Simulation summary

MgLa2S4 (space group Fd-3m), at 1.5 GPa; PBEsol; volume: 26.7 Å³ per atom